Computed values

NiIrScY in F-43m by PBEsol => V/N 17 Å³ per atom
Fe5Mn6Ge in Cmmm by PET-OMat-S (machine-learned potential) => V/N 11 Å³ per atom